Crystal & Space group & System & Method & Remark & Engineering tensile strain at the peak stress [%] \\
\hline
ruthenium (Ru) & Fm$\bar{3}$m, No. 225 & under uniaxial tension along [111], all other stress components relaxed & DFT-PBEsol & not checked against measurements; in r2SCAN an instability sets in before the peak & 20 \\
lithium tantalate (LiTaO$_{3}$) & R3c, No. 161 & LiNbO$_{3}$ structure, under uniaxial tensile stress along [10$\bar{1}$$\bar{1}$] & RPBE & not checked against measurements & 6.2 \\
lithium niobate (LiNbO$_{3}$) & R3c, No. 161 & LiNbO$_{3}$ structure, under uniaxial tensile stress along [10$\bar{1}$$\bar{1}$] & DFT-PBEsol & not checked against measurements & 8.8 \\
tungsten (W) & Im$\bar{3}$m, No. 229 & under uniaxial tension along [211], all other stress components relaxed & DFT-PBEsol & not checked against measurements & 15.8 \\